orthorhombic InB₄Sb₅ [Imm2] by DFT-PBEsol -> formation enthalpy 0.41 eV per atom